{"compound": "ordered CsSnBiI1.5Br4.5", "space_group": "#1", "method": "DFT-PBEsol", "remark": "doubtful", "hole effective mass m_h* harmonically averaged over directions [m0]": 9.175}
{"compound": "CdPbBr2I2", "space_group": "#12", "method": "r2SCAN+D3(BJ)", "hole effective mass m_h* harmonically averaged over directions [m0]": 0.834}